First-principles data

BaSrLaRuO6 (space group R3), -1.5% uniaxial strain along [11-20]; r2SCAN (remark: not the ground state); magnetic moment: 0.30 μB per atom
Pr2Ag2ZnHgGa4 (space group C222); PBEsol+SOC; near-Fermi-level density of states (DOS, window half-width ≈ 0.2 eV): 1.797 states/eV per atom; largest local spin magnetic moment μ_spin: 1.964 μB; maximum on-site orbital magnetic moment (absolute value): 1.587 μB
tetragonal Pt2Si, -1.2% equibiaxial strain in (100); MS1; calculated Eg: 0.00 eV
W4S5Se3 (space group P3m1), at 1.5 GPa; r2SCAN+D3(BJ) (remark: without LO-TO splitting); highest optical phonon frequency at Γ: 441 cm^-1